Computed values

## Y2Co2Zn [Immm]
r2SCAN, from the optical spectrum results
free-carrier plasma frequency ωp: 3.75 eV

## YZr2Sn [No. 225]
r2SCAN, from the optical spectrum results
free-carrier plasma frequency ωp: 3.31 eV

## YCo9Si2 [I41/amd]
r2SCAN, from the optical spectrum results
free-carrier plasma frequency ωp: 2.49 eV

## Ru5Rh4 [I4/mmm]
r2SCAN+rVV10, from the optical spectrum results
free-carrier plasma frequency ωp: 6.52 eV